DFT results

r²SCAN with HSE06 band edges predicts that a lead substitutional on bismuth (Pb_{Bi}) in BiMgVO5 [P21/c, No. 14] (at the chemical potential limit most favorable to the defect) has an E_f(q = +1, EF = E_VBM) of 0.09 eV. r²SCAN with HSE06 band edges gives a manganese substitutional on cadmium (Mn_{Cd}) in HgCd2O3 [R-3m, No. 166] (chemical potentials set by the host's decomposition products) (remark: further charges may be stable) an E_f(q = +3, EF = E_VBM) of -0.97 eV and an E_f(q = +2, EF = E_VBM) of -1.69 eV. r²SCAN with HSE06 band edges predicts that a sulfur substitutional on fluorine (S_{F}) in platinum(IV) fluoride (PtF4) [Fdd2, No. 43] (16b lattice site, (x, y, z) = (0.12, 0.09, 0.26), growth limit where this defect forms most easily) has an E_f(q = -1, EF = E_VBM) of 5.77 eV. r²SCAN with HSE06 band edges gives an interstitial sodium atom (Na_{i}) in hafnium(IV) oxide (HfO2) [Pca21, No. 29] (at the chemical potential limit most favorable to the defect) (remark: further charges may be stable) an E_f(q = +1, EF = E_VBM) of -0.56 eV. r²SCAN with HSE06 band edges predicts that a lanthanum substitutional on barium (La_{Ba}) in Ba2SrTeO6 [R-3, No. 148] (at the chemical potential limit most favorable to the defect) has an E_f(q = +1, EF = E_VBM) of -2.01 eV and an E_f(q = -1, EF = E_VBM) of 6.20 eV. r²SCAN with HSE06 band edges predicts that an aluminum substitutional on germanium (Al_{Ge}) in ordered Sn0.875Ge0.125O2 [Immm, No. 71] (at the chemical potential limit most favorable to the defect) (remark: further charges may be stable) has an E_f(q = 0, EF = E_VBM) of 1.79 eV and an E_f(q = -1, EF = E_VBM) of 2.71 eV. r²SCAN+rVV10 with HSE06 band edges predicts that an oxygen self-interstitial (O_{i}) in ZnMoTeO6 [P21212, No. 18] (at the chemical potential limit most favorable to the defect) has an E_f(q = +2, EF = E_VBM) of 0.42 eV and an E_f(q = +1, EF = E_VBM) of 1.22 eV. r²SCAN+rVV10 with HSE06 band edges predicts that Ti on Mo's site in 2H-MoS2 [P63/mmc] (in the growth that favours it most) has an E_f(q = -1, EF = E_VBM) of 1.40 eV and an E_f(q = -2, EF = E_VBM) of 2.21 eV. r²SCAN with HSE06 band edges predicts that a tin substitutional on bismuth (Sn_{Bi}) in epsilon-bismuth sesquioxide (at the chemical potential limit most favorable to the defect) has an E_f(q = +1, EF = E_VBM) of -0.24 eV. r²SCAN with HSE06 band edges gives antisite aluminum on the nitrogen sublattice (Al_{N}) in 4H-aluminium nitride (at (0, 0, 0.31) on Wyckoff site 2a, growth optimized to form this defect) (remark: further charges may be stable) an E_f(q = +3, EF = E_VBM) of -0.84 eV. r²SCAN with HSE06 band edges gives interstitial Ti in Ga4TiO8 [C2/m] (in the growth that favours it most) (remark: further charges may be stable) an E_f(q = +4, EF = E_VBM) of -10.17 eV and an E_f(q = +2, EF = E_VBM) of -4.54 eV. r²SCAN with HSE06 band edges gives a sulfur substitutional on oxygen (S_{O}) in BaNb2O4 [Pbcm, No. 57] (4d site at (0.48, 0.65, 0.25), at the chemical potential limit giving the lowest defect formation energy) an E_f(q = 0, EF = E_VBM) of 0.58 eV. r²SCAN with HSE06 band edges predicts that a cadmium self-interstitial (Cd_{i}) in cadmium carbodiimide (CdCN2) [R-3m, No. 166] (chemical potentials set by the host's decomposition products) (remark: further charges may be stable) has an E_f(q = +2, EF = E_VBM) of 0.81 eV. r²SCAN+rVV10 with HSE06 band edges gives a manganese substitutional on zinc (Mn_{Zn}) in ordered Cd0.75Zn0.25Se [P-43m, No. 215] (at the chemical potential limit most favorable to the defect) an E_f(q = +2, EF = E_VBM) of 0.68 eV, an E_f(q = +1, EF = E_VBM) of 0.09 eV and an E_f(q = 0, EF = E_VBM) of 0.04 eV. r²SCAN with HSE06 band edges gives a niobium substitutional on hafnium (Nb_{Hf}) in RbHfF5 [Cmce, No. 64] (at the chemical potential limit most favorable to the defect) an E_f(q = +1, EF = E_VBM) of -5.12 eV, an E_f(q = 0, EF = E_VBM) of 0.41 eV and an E_f(q = -1, EF = E_VBM) of 7.74 eV. r²SCAN with HSE06 band edges gives Fe on Al's site in delafossite AgAlO2 [R-3m] (in equilibrium with the phases into which the crystal would decompose) an E_f(q = +2, EF = E_VBM) of -0.06 eV, an E_f(q = +1, EF = E_VBM) of -0.55 eV and an E_f(q = 0, EF = E_VBM) of 0.40 eV. r²SCAN with HSE06 band edges gives a manganese self-interstitial (Mn_{i}) in silver(I) permanganate (AgMnO4) [P21/c, No. 14] (chemical potentials set by the host's decomposition products) an E_f(q = +2, EF = E_VBM) of 1.00 eV, an E_f(q = +1, EF = E_VBM) of 1.61 eV, an E_f(q = 0, EF = E_VBM) of 2.58 eV and an E_f(q = -1, EF = E_VBM) of 4.57 eV. r²SCAN with HSE06 band edges gives a nitrogen self-interstitial (N_{i}) in Hf2N2S [Immm, No. 71] (at the chemical potential limit most favorable to the defect) an E_f(q = +3, EF = E_VBM) of 1.81 eV. r²SCAN with HSE06 band edges gives an aluminum substitutional on titanium (Al_{Ti}) in strontium titanium trioxide (SrTiO3) [P4mm, No. 99] (at the chemical potential limit most favorable to the defect) (remark: By its imaginary polar vibration the perfect crystal would distort at 0 K, and these numbers are for the undistorted form) an E_f(q = -1, EF = E_VBM) of 1.56 eV. r²SCAN with HSE06 band edges predicts that an oxygen self-interstitial (O_{i}) in Sc6TeO12 [R-3, No. 148] (at the chemical potential limit most favorable to the defect) has an E_f(q = +2, EF = E_VBM) of 0.98 eV. r²SCAN with HSE06 band edges predicts that Ba on Zn's site in BaZn2(AsO4)2 [P21/c] (site 4e at 0.43 0.08 0.72, in the growth that favours it most) (remark: further charges may be stable) has an E_f(q = +1, EF = E_VBM) of 0.48 eV and an E_f(q = 0, EF = E_VBM) of 1.65 eV. r²SCAN with HSE06 band edges gives a cobalt substitutional on yttrium (Co_{Y}) in yttrium vanadate (YVO4) [Cmcm, No. 63] (at the chemical potential limit most favorable to the defect) an E_f(q = +2, EF = E_VBM) of -0.81 eV and an E_f(q = +1, EF = E_VBM) of -0.09 eV. r²SCAN with HSE06 band edges predicts that a niobium substitutional on titanium (Nb_{Ti}) in Ruddlesden-Popper distrontium titanate (at the chemical potential limit most favorable to the defect) (remark: further charges may be stable; Its formation energy is below zero at every Fermi level, so either the crystal takes up this defect in bulk, or a competing phase that would limit it isn't listed) has an E_f(q = +1, EF = E_VBM) of -3.62 eV and an E_f(q = 0, EF = E_VBM) of -0.11 eV. r²SCAN with HSE06 band edges predicts that antisite nitrogen on the sulfur sublattice (N_{S}) in La3ONS2 [C2/m, No. 12] (Wyckoff position 4i (0.21, 0, 0.16), at the chemical potential limit that most favours the defect) has an E_f(q = 0, EF = E_VBM) of 2.04 eV and an E_f(q = -1, EF = E_VBM) of 2.97 eV.